{"formula": "cubic BN", "case": "point defect Cr_B, charge -1, spin 2, about Cs symmetry, nucleus: B with 4 N at 1.50 to 1.58 Å, 2.61 Å from the atom with the most spin", "xc": "DFT-HSE06", "remark": "in a test radical the isotropic part was over 25% off the all-electron value", "principal ¹¹B hyperfine value (smallest in size) [MHz]": 2.85, "principal ¹¹B hyperfine value (middle in size) [MHz]": 3.13, "principal ¹¹B hyperfine value (largest in size) [MHz]": 6.44, "core-polarization part of the isotropic ¹¹B hyperfine coupling [MHz]": -0.15}